An O atom (bonded to 3 Ga at 1.84 to 2.01 Å) in am-Ga2O3 (quenched, defect-free, sample ID 6) was studied in LAK on r2SCAN geometries (remark: such values missed their lab check; a learned potential made the glass), where its ¹⁷O quadrupole coupling C_Q (eQV_zz/h) equals 5.67 MHz. An O atom (of a hydroxyl; neighbours Ga at 1.92 Å (which has 4 O), Ga at 2.17 Å (5 O); H at 0.974 Å; 0.97 Å from the defect) at interstitial H (charge -1; as a hydroxyl; nearest metals Ga at 2.5 Å, Ga at 2.8 Å, Ga at 2.8 Å, Ga at 2.8 Å and Zn at 3.2 Å) in a-GaZnO (Ga:Zn = 5:1) was studied in r²SCAN (remark: such values missed their lab check; a learned potential made the glass; metals trap two of the electrons), where its ¹⁷O quadrupole coupling C_Q (eQV_zz/h) equals 7.27 MHz and its quadrupolar asymmetry equals 0.73. An O atom (bonded to 2 In, 1 Ga and 1 Zn; to 2 In and 1 Zn without the defect; 2.53 Å from the defect) at interstitial H (charge -1; as H on metal; nearest metals Zn at 1.6 Å, In at 1.9 Å, Ga at 2.8 Å, In at 2.9 Å and Ga at 3.0 Å) in a-InGaZnO (In:Ga:Zn = 4:1:1) was studied in r²SCAN (remark: such values missed their lab check; a learned potential made the glass; usually not the lowest form at this charge; includes a lasting rearrangement of the glass), where its ¹⁷O quadrupole coupling C_Q (eQV_zz/h) equals -1.86 MHz and its quadrupolar asymmetry equals 0.34. Within LAK on r2SCAN geometries, an O atom (bonded to 2 In and 2 Zn; 3.13 Å from the defect) at an O vacancy holding one H (charge +1; as H on metal; the missing O was bonded to 4 In; nearest metals In at 2.1 Å, In at 2.2 Å, In at 2.4 Å, In at 2.8 Å and Zn at 3.7 Å) in a-InZnO (In:Zn = 2:1) (remark: such values missed their lab check; a learned potential made the glass; the structure isn't a minimum in HSE06; the sign means little, as η is near 1) is found to have a ¹⁷O quadrupole coupling C_Q (eQV_zz/h) of 1.89 MHz. An O atom (bonded to 1 Ga and 2 Zn; 2.60 Å from the defect) at an O vacancy with one H 2.8 Å away (charge -1; as H on metal; the missing O was bonded to 2 Ga and 1 Zn; the metals nearest to the vacant site are Ga at 1.5 Å, Zn at 1.9 Å, Ga at 2.1 Å, Zn at 3.3 Å and Ga at 3.4 Å) in a-GaZnO (Ga:Zn = 1:1) was studied in r²SCAN (remark: such values missed their lab check; a learned potential made the glass; metals trap two of the electrons), where its ¹⁷O quadrupole coupling C_Q (eQV_zz/h) equals 5.92 MHz and its quadrupolar asymmetry equals 0.70. Within HSE06 on r2SCAN geometries, an O atom (bonded to 4 In; 3.21 Å from the defect) at interstitial H (charge -1; as a hydroxyl; nearest metals In at 2.4 Å, In at 2.5 Å, In at 2.5 Å, In at 2.9 Å and Ga at 3.2 Å) in a-InGaO (In:Ga = 2:1) (remark: such values missed their lab check; a learned potential made the glass; it may ionize in a larger cell; metals trap two of the electrons, and in HSE06 such forms are almost never as stable as charge +1; includes a lasting rearrangement of the glass; the sign means little, as η is near 1) is found to have a ¹⁷O quadrupole coupling C_Q (eQV_zz/h) of -2.29 MHz. An O atom (bonded to 2 Ga and 1 Zn; 2.76 Å from the defect) at interstitial H (charge -1; as a hydroxyl; nearest metals Ga at 2.3 Å, Zn at 2.6 Å, Zn at 2.7 Å, Ga at 2.7 Å and Ga at 3.4 Å) in amorphous Ga-Zn oxide (Ga:Zn = 1:5) was studied in r²SCAN (remark: such values missed their lab check; a learned potential made the glass; metals trap two of the electrons, and in HSE06 such forms are almost never as stable as charge +1), where its ¹⁷O quadrupole coupling C_Q (eQV_zz/h) equals 5.58 MHz and its quadrupolar asymmetry equals 0.72. An O atom (bonded to 3 Ga; 3.03 Å from the defect) at an O vacancy with one H 2.2 Å away (charge -1; as H on metal; the missing O was bonded to 3 Ga; the metals nearest to the vacant site are Ga at 1.5 Å, Ga at 1.6 Å, Ga at 2.2 Å, In at 3.2 Å and Ga at 3.4 Å) in amorphous In-Ga oxide (In:Ga = 1:5) was studied in LAK on r2SCAN geometries (remark: such values missed their lab check; a learned potential made the glass; metals trap two of the electrons, and in HSE06 such forms are almost never as stable as charge +1), where its ¹⁷O quadrupole coupling C_Q (eQV_zz/h) equals 4.51 MHz.